RbCuF<sub>3</sub>, film with its surfaces parallel to the (100) planes, about 12 Å thick, with H for the outermost F by DFT-LDA -> density of states within about 0.2 eV of the Fermi level 0.232 states/eV per atom, largest spin moment on one atom 0.000 μB
Ti<sub>2</sub>Nb<sub>2</sub>In, film with its surfaces parallel to the (010) planes, about 11 Å thick (on the ordered crystal's own axes), with Al for the outermost In by DFT (PBEsol) -> density of states within about 0.2 eV of the Fermi level 1.256 states/eV per atom, spin polarisation near the Fermi level 3.22 %, largest spin moment on one atom 0.117 μB
Rb<sub>2</sub>NbCl<sub>6</sub> in Fm-3m by DFT (r2SCAN) -> density of states within about 0.2 eV of the Fermi level 1.185 states/eV per atom
Mg<sub>2</sub>Sc<sub>6</sub>N in Fm-3m by HISS -> density of states within about 0.2 eV of the Fermi level 0.586 states/eV per atom
IrCo<sub>5</sub> in P-62m by hybrid DFT (HSE06) (remark: doubtful: the run may have ended in a false, metastable or unconverged electronic or spin state) -> density of states within about 0.2 eV of the Fermi level 0.341 states/eV per atom, spin polarisation near the Fermi level -40.16 %
Y<sub>2</sub>SiSe in I4<sub>1</sub>/amd by hybrid DFT (HSE06) -> density of states within about 0.2 eV of the Fermi level 0.104 states/eV per atom
Mg<sub>2</sub>LaPt in Cmcm by r2SCAN-L -> density of states within about 0.2 eV of the Fermi level 0.554 states/eV per atom
Ta<sub>11</sub>W in Cmmm, (010) facet, 13.9 Å film by DFT (PBEsol) -> density of states within about 0.2 eV of the Fermi level 1.262 states/eV per atom
CaRhZn in Pnma, (010) facet, 6.6 Å film by DFT (r2SCAN) -> density of states within about 0.2 eV of the Fermi level 0.453 states/eV per atom
MoAs<sub>2</sub> in C2/m, (010) facet, 8.2 Å film by hybrid DFT (HSE06) -> density of states within about 0.2 eV of the Fermi level 0.412 states/eV per atom
Si<sub>2</sub>Te<sub>3</sub> in P-31m by DFT (r2SCAN) -> density of states within about 0.2 eV of the Fermi level 0.352 states/eV per atom
Co<sub>2</sub>NiAl in I-4m2, (100) facet, 5.4 Å film by DFT-LDA -> density of states within about 0.2 eV of the Fermi level 1.313 states/eV per atom, spin polarisation near the Fermi level -66.58 %, largest spin moment on one atom 1.648 μB
Ti<sub>2</sub>WMoC<sub>4</sub> in C2/m, (010) facet, 7.6 Å film by DFT (r2SCAN) -> density of states within about 0.2 eV of the Fermi level 0.480 states/eV per atom
LaZrTe<sub>3</sub> in C2/m, (100) facet, 12.6 Å film by DFT (PBEsol) -> density of states within about 0.2 eV of the Fermi level 0.619 states/eV per atom
Sr<sub>2</sub>Ni<sub>3</sub> in P-3m1 by DFT (PBEsol) -> density of states within about 0.2 eV of the Fermi level 0.865 states/eV per atom
HfZrCS in R3m, (11-20) facet, 10.1 Å film by mBEEF -> density of states within about 0.2 eV of the Fermi level 0.385 states/eV per atom
IrPd<sub>2</sub>Zn<sub>5</sub> in I4/mmm, (100) facet, 9.7 Å film by r2SCAN+D3(BJ) (remark: doubtful) -> density of states within about 0.2 eV of the Fermi level 0.362 states/eV per atom
3C-SrIrO<sub>3</sub>, (100) facet, 11.2 Å film by DFT (r2SCAN) (remark: doubtful: the cells may differ in a second way, such as a distortion that only some of them made, so their differences needn't come from the stated change) -> density of states within about 0.2 eV of the Fermi level 0.700 states/eV per atom
SrPdAgAs<sub>2</sub> in P4/nmm, (100) facet, 6.6 Å film by DFT (PBEsol) -> density of states within about 0.2 eV of the Fermi level 0.700 states/eV per atom
Ca<sub>2</sub>Ir<sub>2</sub>Al<sub>3</sub> in C2/m by OFR2 -> density of states within about 0.2 eV of the Fermi level 0.461 states/eV per atom
RhPt<sub>2</sub>Sn<sub>4</sub> in R-3m, (10-11) facet, 7.2 Å film by DFT (PBEsol) -> density of states within about 0.2 eV of the Fermi level 0.483 states/eV per atom
MgCd<sub>2</sub>Sn<sub>2</sub>Se<sub>5</sub> in R3m by DFT (r2SCAN) -> density of states within about 0.2 eV of the Fermi level 0.032 states/eV per atom
NpCuPO in P4/nmm, (100) facet, 3.7 Å film by DFT (PBEsol) -> density of states within about 0.2 eV of the Fermi level 1.650 states/eV per atom, spin polarisation near the Fermi level 79.79 %, largest spin moment on one atom 2.700 μB
RhPt<sub>2</sub>Ga<sub>2</sub> in P-3m1, (11-20) facet, 8.2 Å film by hybrid DFT (HSE06) -> density of states within about 0.2 eV of the Fermi level 0.268 states/eV per atom
Hf<sub>5</sub>Pd<sub>3</sub> in P4/mmm by rev-vdW-DF2 -> density of states within about 0.2 eV of the Fermi level 0.823 states/eV per atom
Zr<sub>4</sub>NiGa in I422, (100) facet, 10.0 Å film by DFT-LDA -> density of states within about 0.2 eV of the Fermi level 1.313 states/eV per atom
Ti<sub>4</sub>Nb<sub>2</sub>Mo, film with its surfaces parallel to the (001) planes, about 12 Å thick ({11-20} on the underlying hexagonal axes), with Ta for the outermost Nb by DFT (PBEsol) -> density of states within about 0.2 eV of the Fermi level 1.433 states/eV per atom
Pt<sub>2</sub>ZnGa<sub>2</sub> in P4/mbm, (100) facet, 13.9 Å film by hybrid DFT (HSE06) -> density of states within about 0.2 eV of the Fermi level 0.301 states/eV per atom
Sc2TiNbGe2 in P-4m2, (001) surface, 7.3 Å film by DFT-LDA -> density of states within about 0.2 eV of the Fermi level 0.618 states/eV per atom
Cu<sub>2</sub>GeTe<sub>3</sub> in Imm2 by GAM -> density of states within about 0.2 eV of the Fermi level 0.163 states/eV per atom
Sr2Ir, (110) film, about 8 Å thick by mBEEF -> density of states within about 0.2 eV of the Fermi level 0.814 states/eV per atom
TaWCr<sub>2</sub> in Fm-3m, (110) facet, 8.6 Å film by HSE03+SOC -> density of states within about 0.2 eV of the Fermi level 0.670 states/eV per atom